First-principles data

Compound & System & Functional & Remark & Impurity segregation energy from substitutional solution in bulk iridium, energetically most favourable site (negative if bound) [eV] \\
\hline
interfacial Sn in the Ir(111)/N-TiN(111) coincidence interface (N-terminated TiN) & 1 solute per 1.02 nm², 16:13 surface unit cell match, twist angle 13.9°, TiN strain 0.8% and 0.8% & PBEsol & not checked against measurements; an idealized interface, with no sites tried inside the TiN & -1.56 \\
Mg segregated at the Σ3 (111)[1-10] symmetric tilt grain boundary in fcc Ir & one solute per 0.77 nm² of boundary area & RPBE & the same calculation in r2SCAN missed its lab check & -0.18 \\